CHGNet 0.3.0 (machine-learned potential) gives Rh (+2% uniaxial strain along [110], other dimensions held) a strain energy per atom of 4.901 meV atom⁻¹ and a uniaxial normal stress (compression negative) of 5.167 GPa.

SevenNet-l3i5 (machine-learned potential) predicts that Fe5Co2Pt2Ni (P4mm, No. 99) (+2.4% biaxial strain in the (100) plane, other dimensions held) has a strain energy per atom of 9.674 meV atom⁻¹ and a half-trace of the in-plane stress tensor (compression negative) of 5.280 GPa.

PBEsol gives KAuPSe3 (C2/m, No. 12) (+2.4% uniaxial strain along [100]) a strain energy per atom of 0.974 meV atom⁻¹ and a uniaxial normal stress (compression negative) of 0.525 GPa.

r2SCAN gives HgAl2Po4 (I-4) (+3% biaxial strain in the (001) plane, other dimensions held) a strain energy per atom of 10.57 meV atom⁻¹ and a half-trace of the in-plane stress tensor (compression negative) of 1.508 GPa.

rigid-ion Morse (force field) predicts that MgSiO3 post-perovskite (Cmcm, No. 63) (+2.4% uniaxial strain along [100], other dimensions held) has a strain energy per atom of 7.505 meV atom⁻¹ and a uniaxial normal stress (compression negative) of 11.12 GPa.

PBEsol predicts that In2Ti2O7 (C2/m, No. 12) (+2% biaxial strain in the (001) plane) has a strain energy per atom of 6.397 meV atom⁻¹ and a half-trace of the in-plane stress tensor (compression negative) of 3.856 GPa.

PET-OMat-S (machine-learned potential) gives FeNi7B4 (Cmm2) (+1.5% shear strain between [001] and [010]) a strain energy per atom of 0.577 meV atom⁻¹ and a tangential stress of 1.379 GPa.

EAM (force field) gives tetra-auricupride (AuCu) (-3% biaxial strain in the (100) plane) a strain energy per atom of 21.78 meV atom⁻¹ and a half-trace of the in-plane stress tensor (compression negative) of -7.802 GPa.